Q: What does LDA give for a (11-20)-oriented surface of L11 CuNi in R-3m (d_slab = 8.7 Å)?
A: The electronic density of states near the Fermi level (within about 0.2 eV) is 1.094 states/eV per atom.

Task: estimate the PBE result for the strontium lanthanum tantalum arsenide Sr2LaTaAs4 in C2/m.
Answer: electronic density of states near the Fermi level (within about 0.2 eV) 0.205 states/eV per atom

Q: What does PBEsol give for a (001)-oriented surface of Ti3CN2 in I4/mmm (d_slab = 6.4 Å)?
A: The electronic density of states near the Fermi level (within about 0.2 eV) is 0.330 states/eV per atom.

Task: estimate the r²SCAN result for a (010)-oriented surface of NiAuSn8 intermetallic in C222 (d_slab = 5.7 Å) (remark: doubtful: the k-mesh, or the interpolation on it, may be too coarse).
Answer: electronic density of states near the Fermi level (within about 0.2 eV) 0.167 states/eV per atom